First-principles data

diamond-cubic germanium in Fd-3m, Clᵢ diffusion, path: the lowest for long-range travel, charge +1
functional: r²SCAN
diffusion barrier: 1.68 eV